Crystal & Symmetry & Case & Functional & Ionization potential [eV] \\
\hline
SiSn & Pmma & (100) slab, hydrogen-terminated film, 4.1 Å thick & DFT (LDA) & 5.05 \\
GeSiN$_{2}$O & Cm & (010) slab, 9.0 Å thick film & DFT-HSE06 & 7.45 \\